bare Cu(111), reaction [C2H3O2]* + HfI4 → I* + [C2H3O2]HfI3* at a full inhibitor layer of acetic acid (bound by AcOH → C2H3O2* + ½ H2; 6.7 per nm²), less one molecule per cell,, 1.48 nm² cell, gas at 10 Pa by transition-state theory on optB88-vdW//r2SCAN+rVV10 (remark: not checked against measurements; from a constrained structure, not a true saddle; the top may be a constrained point on the way into the layer; with estimated vibrations) → log10 of the net rate per site in s⁻¹ at 150 °C, ignoring competing reactions -1.7, log10 of the net rate per site in s⁻¹ at 250 °C, ignoring competing reactions -1.3, log10 of the net rate per site in s⁻¹ at 350 °C, ignoring competing reactions -1.1
wurtzite AlN with Sc on 8.33% of the cation sites, (0001) film at +1% biaxial strain, one quasi-random Al44Sc4N48 cell, uniform polarization reversal through the layered hexagonal structure by r²SCAN (remark: not checked against measurements) → switching barrier E_b 311.4 meV per formula unit, total energy change on polarization reversal with the dopant configuration frozen 0.0 meV per formula unit